r2SCAN meta-GGA run on Pd2HgTe3 in No. 164 finished: V/N = 25 Å³/atom
PBE+D3 run on SnS2 in No. 227, (001)-oriented surface, 10.4 Å film (remark: doubtful: it includes the strain energy of another functional's geometry) finished: γ_surf = 0.5 J/m²